AlYGaSn (space group Pmmm) / HSE06 (remark: doubtful: it includes the strain energy of another functional's geometry) / heat of formation: -0.49 eV atom⁻¹